Calculated properties

## cubic diamond (carbon), Ni on a lattice site, charge -1, spin 3/2, about Td symmetry, nucleus: C with 3 C at 1.50 Å and 1 Ni at 1.77 Å, 1.77 Å from the atom with the most spin, mean of 4 alike
r2SCAN on HSE06 geometries results
net spin on the atom (in its Voronoi cell): 0.257 electrons

## cubic gallium arsenide, Ga-site Ta, charge 0, spin 1, about Td symmetry, nucleus: Ga with 4 As at 2.45 to 2.46 Å, 4.04 Å from the atom with the most spin, mean of 12 alike
PBEsol on HSE06 geometries results
net spin on the atom (in its Voronoi cell): 0.023 electrons

## rutile tin dioxide (P4_2/mnm), Ta–Zn complex (Ta_{Sn}–Zn_{Sn}), charge 0, spin 1/2, about Cs symmetry, nucleus: Sn with 6 O at 2.03 to 2.09 Å, 4.82 Å from the atom with the most spin, mean of 2 alike
PBEsol on HSE06 geometries results
net spin on the atom (in its Voronoi cell): -0.001 electrons

## wurtzite aluminum nitride (P6_3mc), Y–vacancy complex (Y_{Al}–Vac_{Al}), charge 0, spin 3/2, about Cs symmetry, nucleus: Y with 5 N at 2.15 to 2.61 Å, part of the defect, 4.28 Å from the atom with the most spin
PBEsol on HSE06 geometries results
net spin on the atom (in its Voronoi cell): 0.006 electrons

## 4H-SiC (P63mc), F on C's site next to vanadium (V, which isn't a vacancy) on Si's site, 4H polytype, charge +2, spin 1, on the hexagonal site of C and the quasi-cubic site of Si, about C1 symmetry, nucleus: V with 3 C at 1.99 to 2.03 Å and 1 F at 2.06 Å, part of the defect and with the most spin
HSE06 results
net spin on the atom (in its Voronoi cell): 1.907 electrons
net s spin on the atom (in its PAW sphere): 0.016 electrons
net p spin on the atom (in its PAW sphere): 0.006 electrons
net d spin on the atom (in its PAW sphere): 1.840 electrons

## monoclinic zirconia (P2_1/c), C–C complex (C_{O}–C_{O}), charge -1, spin 1/2, on the O site with 4 Zr at a mean 2.21 Å and the O site with 3 Zr at a mean 2.09 Å, about C1 symmetry, nucleus: Zr with 6 O at 2.11 to 2.21 Å and 1 C at 2.41 Å, 2.95 Å from the atom with the most spin
PBEsol on HSE06 geometries results
remark: this charge is never the stable one
net spin on the atom (in its Voronoi cell): 0.068 electrons

## monoclinic HfO2 (P21/c), Sc on Hf's site next to Ta on Hf's site, charge -1, spin 1/2, about C1 symmetry, nucleus: Hf with 7 O at 2.04 to 2.24 Å, 3.42 Å from the atom with the most spin
HSE06 results
net spin on the atom (in its Voronoi cell): 0.008 electrons
net s spin on the atom (in its PAW sphere): 0.001 electrons
net d spin on the atom (in its PAW sphere): 0.007 electrons

## β-Si3N4 (P63/m), vanadium (V, which isn't a vacancy) on Si's site, charge -1, spin 1, about Cs symmetry, nucleus: Si with 4 N at 1.69 to 1.75 Å, 3.16 Å from the atom with the most spin, mean of 2 alike
r2SCAN on HSE06 geometries results
net spin on the atom (in its Voronoi cell): 0.007 electrons